{"formula": "InTe", "sg": "P6₃/mmc, #194", "case": "atomically thin sheet, 3-layer slab", "xc": "r2SCAN+D3(BJ)", "EA [eV]": 4.0}
{"formula": "Y₃Sc₂InP₆", "sg": "P3m1, #156", "case": "point defect V_Y× (site 3 of 3), calculated in a cell of 48 atoms", "xc": "r2SCAN meta-GGA", "avg. 1NN radial relaxation around the defect (+ outward, − inward) [Å]": 0.050, "max. displacement of host atoms [Å]": 0.079}
{"formula": "Ti₄C₃N(112̄0) slab", "sg": "R3̄m, #166", "case": "6.0-Å-thick slab", "xc": "GGA-PBE", "E_vac − EF [eV]": 3.4}
{"formula": "Al₂CS(112̄0) slab", "sg": "R3m, #160", "case": "10.4-Å-thick slab", "xc": "r2SCAN meta-GGA", "EA [eV]": 3.6}
{"formula": "CuAu-I ordered In₀.₅Ga₀.₅As", "sg": "P4̄m2, #115", "case": "point defect Ge_In, 1 in every 8 substituted", "xc": "GGA-PBEsol", "substitution energy [eV]": 1.0}
{"formula": "BiTaN₂S", "sg": "P6̄m2, #187", "case": "point defect Pb_Bi, 25% Pb doping", "xc": "LAK", "density of electronic states g(E) within roughly 0.4 eV on either side of the Fermi level [states/eV per atom]": 0.200}
{"formula": "NaO₄I", "sg": "C2/c, #15", "xc": "HSE06@PBE", "computed largest gap near EF [eV]": 4.123, "computed energy of the lowest unoccupied state relative to the highest occupied state [eV]": 4.123}
{"formula": "hexagonal GeO₂(0001) slab", "case": "9.6-Å-thick slab", "xc": "GGA-PBEsol", "remark": "doubtful: it includes the strain energy of another functional's geometry", "surface energy σ [J/m²]": 0.5}
{"formula": "Ga2PAs", "case": "(100) film, about 8 Å thick ({11-20} on the underlying hexagonal axes), with N for the outermost As", "xc": "HSE06@PBE", "computed direct gap Eg,dir [eV]": 2.118}
{"formula": "LiTiO2", "sg": "I41/amd", "case": "(001) surface, 8.4 Å film", "xc": "GGA-PBEsol", "density of electronic states g(E) within roughly 0.2 eV on either side of the Fermi level [states/eV per atom]": 0.233}
{"formula": "ordered W₀.₅Mo₀.₅S₂", "sg": "P6̄m2, #187", "case": "point defect Sb_Mo, 1 in every 4 substituted", "xc": "r2SCANh", "remark": "doubtful", "total magnetic moment per cell [Bohr magnetons]": 0.500, "max. atomic spin moment ms [Bohr magnetons]": 0.108}
{"formula": "GeLuScTiO₆", "sg": "R3, #146", "xc": "optB88-vdW", "GeSc₂TiO₆–GeLu₂TiO₆ mixing energy (R3 endmembers as reference) [meV/atom]": -8.787}
{"formula": "löllingite (FeAs₂)", "case": "point defect As_Fe×, calculated in a cell of 24 atoms", "xc": "GGA-PBEsol", "remark": "doubtful: the moment doesn't fit the electron count, so bands are partly filled on this k-mesh", "total magnetic moment per cell [Bohr magnetons]": 0.825, "max. atomic spin moment ms [Bohr magnetons]": 0.569}
{"formula": "InAl7N4P4", "sg": "Cm", "xc": "TPSS", "remark": "doubtful: it includes the strain energy of another functional's geometry", "ΔEf [eV atom⁻¹]": -0.7}
{"formula": "CoNiSi2", "sg": "Pmc21", "xc": "GGA-PBEsol", "volume per atom [Å3/atom]": 12}
{"formula": "ZrTe₅", "sg": "Cmcm, #63", "case": "atomically thin sheet, 2-layer slab", "xc": "PBE+D3(BJ)", "cleaving energy [J/m²]": 0.4}